SevenNet-0 (machine-learned potential) predicts that Sn5Si3 in P1 (-1.6% biaxial strain in the (001) plane) has an average volume per atom of 27.0 Å³ per atom.

optB88-vdW gives MoHfP2 in P-3m1 (+1.2% uniaxial strain along [11-20]) an average volume per atom of 16.4 Å³ per atom.

DFT (LDA) gives BiAlSe2Te in R3m an average volume per atom of 25.8 Å³ per atom.

DFT-PBE gives Co3NiSiGe in Pm (+1.5% biaxial strain in the (010) plane) an average volume per atom of 11.4 Å³ per atom.